DFT results

CaHgO2 in R-3m
functional: Boltzmann equation in the hybrid HSE06
relative weight of the Wigner coherence term in κ_lat at room temperature (BTE with the HSE06 hybrid functional): 1.23 %
ratio of maximum to minimum directional lattice thermal conductivity at room temperature from the Boltzmann transport equation with HSE06: 1.58
min. principal κL (300 K, BTE, HSE06): 11.67 W/(m·K)
mean relative phonon linewidth at room temperature (BTE, HSE06): 2.09 %
average lattice thermal conductivity at room temperature (HSE06): 13.94 W/(m·K)

Mg14O16SrZn in I4/mmm
functional: r2SCAN
lattice thermal conductivity along the a axis at room temperature from the Boltzmann transport equation with r2SCAN: 9.58 W/(m·K)
lattice thermal conductivity along the b axis at room temperature (BTE, r2SCAN): 9.58 W/(m·K)
r2SCAN BTE lattice thermal conductivity along c at room temperature: 9.79 W/(m·K)
phonon MFP at 50% of cumulative κL at room temperature from the Boltzmann transport equation with r2SCAN: 65.5 nm
direction-averaged phonon thermal conductivity of the isotopically pure crystal at room temperature from the Boltzmann transport equation with r2SCAN: 9.82 W/(m·K)
τ_4ph⁻¹/τ_tot⁻¹ for heat-carrying modes (r2SCAN-BTE, T = 300 K): 7.3 %

ordered ZnSn0.5Ge0.5P2 in I-4
functional: HSE06
computed minimum direct band gap: 2.01 eV

N2OZr8 in C2/m
functional: r2SCAN
room-temperature resistivity: 69 μΩ·cm

YCuIn in P-62m
functional: r2SCAN+rVV10
G: 47 GPa
elastic modulus: 119 GPa

BiSc3Te2 in Immm
functional: r2SCAN
G: 35 GPa
elastic modulus: 89 GPa

lithium borocarbide (LiBC) in P6_3/mmc
functional: phonons at Γ and the response to a field (r2SCAN+rVV10)
static dielectric constant used in AMSET: 15.1
effective polar-mode energy Epo: 71 meV

GeO8Ti3 in C222, (111) surface
functional: r2SCAN
surface formation energy: 0.8 J/m^2

titanium aluminium carbide 312 (Ti3AlC2) in P6_3/mmc
functional: rev-vdW-DF2
volume per atom: 13 Å3/atom

monoclinic hafnium dioxide in P2_1/c, (11-1) surface
functional: r2SCAN
surface formation energy: 1.3 J/m^2

ordered CdSe0.5S0.5 in Pna2_1, temperature: 600, bands: hse06, carriers: electrons, doping: 19
functional: AMSET without the carriers' screening of phonons (r2SCAN's bands fitted to HSE06's, with spin-orbit coupling)
electron mobility at 600 K (AMSET): 107 cm² V⁻¹ s⁻¹
AMSET-calculated n-type mobility at 600 K along the axis with the second-highest mobility: 104 cm² V⁻¹ s⁻¹
POP share of the total electron scattering rate at 600 K (pure crystal): 96 %
Fröhlich scattering rate for electrons in the pristine material at 600 K: 99.8 per ps
μe (n = 10¹⁹ cm⁻³, 600 K, AMSET): 82 cm² V⁻¹ s⁻¹
electron conductivity σn at 600 K (10¹⁹ electrons/cm³, AMSET): 132 S/cm

Ba3BiSn4 in I4/mcm
functional: r2SCAN+rVV10
crystal density: 6.43 g/cm^3
signed distance to the hull of all other phases (positive above): 17 meV per atom
cohesive energy: 3.69 eV atom⁻¹
DOS at EF: 0.56 per eV per atom

BiKO2 in C2/c
functional: HSE06
computed minimum direct band gap: 2.72 eV

LaIn3S6 in P21/m
functional: DD-r2SCANH with spin-orbit coupling
DD-r2SCANH minimum direct gap minus fundamental gap: 0.04 eV

Co4MnNb in F-43m, (211) surface
functional: r2SCAN
surface formation energy: 2.7 J/m^2

MgTe3Zn2 in Imm2, (132) surface
functional: r2SCAN
surface formation energy: 0.3 J/m^2